Calculated properties

Compound & Symmetry & Method & Result \\
\hline
La$_3$IrIn$_3$Sn$_2$ & No. 189 & r2SCAN & mean La Bader volume 24.2 Å³; mean Ir Bader volume 27.3 Å³; mean In Bader volume 24.2 Å³; mean Sn Bader volume 34.3 Å³ \\
thiospinel Ni$_2$CoS$_4$ & - & r2SCAN & density of states at the Fermi level 0.39 per eV per atom \\
Pd$_4$Ag$_3$Au & No. 139 & r2SCAN & calculated band gap with SOC 0.00 eV \\
Cs$_2$CeS$_2$Br$_2$ & No. 139 & r2SCAN+rVV10 & energy separation ΔE to the next valence band 1.17 eV \\